Simulation summary

| Compound | Symmetry | Theory | Ta quadrupolar coupling magnitude [MHz] | Frequency of the uppermost Ta NQR line [MHz] |
|---|---|---|---|---|
| TaMnTe4 | No. 12 | r2SCAN+rVV10 | 1036 | 210 |